At the DFT-HSE06 level, O-vacancy defect near the interface of an amorphous Al2O3 film on amorphous SiO2 (1.2 Å deep in a-Al2O3, measured from interface 1) (remark: one site in one model; a metastable level; the glass itself may hold the carrier; the defect moves or rebonds away from this site; this method missed its lab check) shows a thermodynamic transition level ε(0/-1) relative to the valence band maximum of amorphous Al2O3 of 5.19 eV and a thermodynamic transition level ε(-1/-2) relative to the valence band maximum of amorphous Al2O3 of 4.93 eV.